Calculations on the lithium-tin pair (Li_i–Sn_Hf) in monoclinic HfO2 (total spin moment of 0 μB in the +1 charge state and 1 μB in the 0 charge state) with HISS + one-dimensional multiphonon theory with HSE06 coupling (remark: one charge is never the lowest (negative U); from an extrapolated curve; near or past the s-wave limit, so it only shows fast capture; such values missed their lab check badly, and real capture can be far faster) yield a direct nonradiative multiphonon electron capture cross section at T = 300 K, initial charge state +1 of 6.6e-13 cm².
Calculations on an N atom (in a molecule with no bond to the surface; bonded to 2 C and Hf; one of 3 alike) of intact adsorbed HfCp(NMe2)3 on amorphous SiO2 with 4.1 Si-CH3 groups/nm² (surface coverage 0.69 nm⁻²) with r²SCAN ΔSCF on r²SCAN+rVV10 geometries (remark: not checked against measurements; one small patch, and a learned potential made the glass) yield a core-level N 1s binding-energy shift relative to N bonded to 2 C and Hf in gaseous HfCp(NMe2)3, a mean over 3 such atoms of -0.77 eV, an initial-state contribution to the N 1s core-level binding-energy shift relative to N bonded to 2 C and Hf in gaseous HfCp(NMe2)3, averaged over 3 such atoms of -0.08 eV and a final-state component of the N 1s XPS shift relative to N with 2 C and Hf neighbors in gaseous cyclopentadienyltris(dimethylamido)hafnium, a mean over 3 such atoms of -0.69 eV.